We ran HSE03 on rhombohedral lithium bismuth sulfide Li3BiS3 in R3c, no. 161 (at 5 gigapascals) and found that its theoretical smallest direct gap is 3.100 eV.